{"formula": "Cs2Cd2AsBi", "sg": "P4mm", "case": "Ga substituting for Cd, 1 in 8", "xc": "HSE06", "remark": "doubtful: it includes the strain energy of another functional's geometry", "substitution energy [eV]": 0.46}
{"formula": "Mo2GaC MAX phase", "sg": "#194", "case": "In dopant on a Mo site, on 1 of 16 sublattice sites", "xc": "HSE06", "remark": "doubtful: it includes the strain energy of another functional's geometry", "substitution energy [eV]": 2.62}
{"formula": "In4P2AsSb", "sg": "Cm", "case": "S substituting for As (site 2 of 2), 1 in 4", "xc": "PET-OMat-S (machine-learned potential)", "substitution energy [eV]": -0.38}
{"formula": "tetragonal LaNiSiN", "sg": "#129", "case": "O dopant on a N site, on 1 of 8 sublattice sites", "xc": "PBEsol", "substitution energy [eV]": -2.58}
{"formula": "rhombohedral BaHf4S8", "sg": "#166", "case": "O dopant on a S site (site 2 of 2), on 1 of 16 sublattice sites", "xc": "optPBE-vdW", "remark": "doubtful: it includes the strain energy of another functional's geometry", "substitution energy [eV]": -2.32}
{"formula": "α-PbO2", "sg": "Pbcn", "case": "Ni substituting for Pb, 1 in 8", "xc": "r²SCAN", "substitution energy [eV]": 1.69}
{"formula": "rhombohedral Al4C3", "case": "Cr dopant on an Al site (4-fold site), on 1 of 36 sublattice sites", "xc": "PBEsol", "substitution energy [eV]": 2.25}
{"formula": "γ-TiAl", "sg": "P4/mmm", "case": "Na substituting for Ti, 1 in 16", "xc": "PET-OMat-S (machine-learned potential)", "substitution energy [eV]": 2.14}
{"formula": "LuIr3B2", "sg": "P6/mmm", "case": "Sr substituting for Lu, 1 in 6", "xc": "AM05", "remark": "doubtful: it includes the strain energy of another functional's geometry", "substitution energy [eV]": 1.52}
{"formula": "monoclinic CsSiTe3", "sg": "#9", "case": "I dopant on a Te site (site 2 of 6), on 1 of 24 sublattice sites", "xc": "r2SCAN+D3(BJ)", "remark": "doubtful: it includes the strain energy of another functional's geometry", "substitution energy [eV]": 0.10}
{"formula": "triclinic AgIn2Po3At", "sg": "#1", "case": "Al dopant on an In site (next to 4 Po), on 1 of 8 sublattice sites", "xc": "PBEsol", "substitution energy [eV]": -0.08}
{"formula": "monoclinic Ti8Nb2CrSb5", "sg": "#5", "case": "Bi dopant on a Sb site (next to 2 Nb and 8 Ti), on 1 of 10 sublattice sites", "xc": "OFR2", "remark": "doubtful: it includes the strain energy of another functional's geometry", "substitution energy [eV]": 1.00}